Calculated properties

formula & system & functional & remark & quadrupole coupling C_Q of ¹⁷O [MHz] \\
\hline
amorphous InGaZnO4 of low density (5.53 g/cm³) & O atom (bonded to 2 In and 1 Ga; 2.95 Å from the defect) at interstitial H (charge +1; as a hydroxyl; nearest metals Zn at 2.3 Å, Ga at 2.5 Å, In at 2.6 Å, Zn at 2.8 Å and In at 2.9 Å) & HSE06 on r2SCAN geometries & such values missed their lab check; a learned potential made the glass & 4.88 \\